At the rev-vdW-DF2 level, the reaction Cu(hfac)(vtms)* → Cu(vtms)* + hfac* on Al-terminated θ-CuAl2(001) precovered with 15.9 Al per nm² (1.83 nm² cell, hfac: hexafluoroacetylacetonate, vtms: vinyltrimethylsilane, SiC5H12) (remark: this method missed its lab check on clean surfaces' barriers; the saddle has no imaginary mode on a rigid slab; the surface itself rearranges) shows an energy of the transition state relative to the gas-phase reactant of -2.87 eV and an energy of the transition state less that on the clean surface, both relative to the gas of 0.36 eV.